{"compound": "ordered Mg0.5Zn0.5O", "space_group": "I4_1/amd", "system": "-2.4% uniaxial strain parallel to [001]", "method": "r²SCAN", "atomic volume [Å³/atom]": 9.4}
{"compound": "MgIn3", "space_group": "Pm-3m", "method": "PET-OMAD-S (machine-learned potential)", "longitudinal acoustic velocity (polycrystalline average) [km/s]": 2.935, "transverse sound velocity vt of the polycrystalline aggregate [km/s]": 1.164, "elastic Debye temperature θD [K]": 136.4}
{"compound": "CuAl3", "space_group": "P2/c", "method": "PET-OMat-S (machine-learned potential)", "atomic volume [Å³/atom]": 15.0}
{"compound": "intermetallic HfTiZnCu", "space_group": "P4mm", "method": "mBEEF", "near-Fermi-level density of states (DOS, window half-width ≈ 0.2 eV) [states/eV per atom]": 0.410, "average band velocity magnitude at EF [10⁵ m/s]": 4.332}
{"compound": "Hf2CB", "space_group": "P4/nmm", "method": "HSE06", "near-Fermi-level density of states (DOS, window half-width ≈ 0.2 eV) [states/eV per atom]": 0.290}
{"compound": "chalcopyrite CuGaSe2", "space_group": "I-42d", "system": "at 2 GPa", "method": "mBJ", "theoretical VBM–CBM gap [eV]": 1.15, "measured": "CuGaSe2 (chalcopyrite, I-42d) at ambient pressure: band gap = 1.7 eV"}
{"compound": "intermetallic MgPt2Al", "space_group": "P4/mmm", "system": "lattice parameters set to MgAu2Al values", "method": "HSE06", "theoretical VBM–CBM gap [eV]": 0.00}
{"compound": "GaAl3AsP3", "space_group": "P3m1", "method": "MACE-MPA-0 (machine-learned potential)", "remark": "without LO-TO splitting", "highest phonon wavenumber at q = 0 (without LO–TO splitting) [1/cm]": 419}
{"compound": "TiGeSi", "space_group": "Cmmm", "method": "MS0", "heat of formation [eV per atom]": -0.22}
{"compound": "Al2BAs3", "space_group": "I-4m2", "system": "at a pressure of 8 GPa", "method": "r²SCAN", "atomic volume [Å³/atom]": 18.2}
{"compound": "Ba2AgAuO4", "space_group": "C2/m", "method": "OFR2", "heat of formation [eV per atom]": -1.54}
{"compound": "Cu2GaBTeSe3", "space_group": "P1", "method": "SCAN", "theoretical VBM–CBM gap [eV]": 1.06}
{"compound": "lead cadmium tin antimonide (PbCdSn2Sb4)", "space_group": "I-4", "method": "r²SCAN+SOC", "atomic volume [Å³/atom]": 38.0}
{"compound": "BeZn3S2Se2", "space_group": "R3m", "method": "PET-OMAD-S (machine-learned potential)", "bulk modulus B [GPa]": 72}
{"compound": "calcium bismuth selenide (CaBiSe3)", "space_group": "C2/m", "system": "lattice parameters set to BaBiSe3 values", "method": "HSE06", "wavenumber of the lowest-lying optical phonon at the Brillouin zone centre (negative if imaginary) [1/cm]": -47.50}
{"compound": "intermetallic MoCd4", "space_group": "Im-3m", "system": "lattice parameters set to MoIn4 values", "method": "WC", "near-Fermi-level density of states (DOS, window half-width ≈ 0.2 eV) [states/eV per atom]": 0.705, "spin polarisation near the Fermi level [%]": -44.99, "highest spin moment of any atom [Bohr magnetons]": 1.696}
{"compound": "MgTiF6", "space_group": "Fm-3m", "method": "LDA", "remark": "without LO-TO splitting", "highest phonon wavenumber at q = 0 (without LO–TO splitting) [1/cm]": 698}
{"compound": "CaLa", "space_group": "P-3m1", "method": "r²SCAN", "bulk resistivity × MFP, basal plane [10⁻¹⁶ Ω m²]": 16.34, "product of resistivity and electron mean free path along the c direction [10⁻¹⁶ Ω m²]": 17.30}
{"compound": "ZrNb5", "space_group": "Cmmm", "method": "SevenNet-0 (machine-learned potential)", "wavenumber of the lowest-lying optical phonon at the Brillouin zone centre (negative if imaginary) [1/cm]": 77.26}
{"compound": "MoTi3CN", "space_group": "Amm2", "method": "HSE06", "wavenumber of the lowest-lying optical phonon at the Brillouin zone centre (negative if imaginary) [1/cm]": 36.73}
{"compound": "Cd2MnS3", "space_group": "P63mc", "system": "+3% biaxial strain in the (11-20) plane, other dimensions held", "method": "r²SCAN", "remark": "not the ground state", "highest spin moment of any atom [Bohr magnetons]": 4.496, "energy relative to the unstrained structure [meV/atom]": 17.54, "mean in-plane stress (negative in compression) [GPa]": 3.641}
{"compound": "intermetallic MgZn4Al2", "space_group": "C2/m", "method": "LDA", "theoretical VBM–CBM gap [eV]": 0.00}
{"compound": "palladium sulfide (Pd3S)", "space_group": "Cmcm", "method": "HSE06", "remark": "without LO-TO splitting", "highest phonon wavenumber at q = 0 (without LO–TO splitting) [1/cm]": 370}
{"compound": "Rb2CuAgZn2Se4", "space_group": "C2/m", "method": "PBEsol", "bulk modulus B [GPa]": 22}